Computed values

Calculations on MnPt2Al intermetallic (Cmmm) (+3% (010) biaxial strain) with GGA-PBEsol (remark: not the ground state) yield an average DOS within approximately ±0.2 eV of the Fermi level of 0.523 states/eV per atom, a mean Fermi velocity ⟨vF⟩ of 4.386 10⁵ m/s, a spin polarisation near the Fermi level of -8.09 %, a maximum spin magnetic moment on a single atom of 3.715 μB, a μ_orb of the most magnetic element of 0.039 μB and an E(ε) − E(0) of 15.19 meV per atom. Calculations on HNiSe2 (Pmn21) with HSE06 yield an average DOS within approximately ±0.2 eV of the Fermi level of 0.108 states/eV per atom.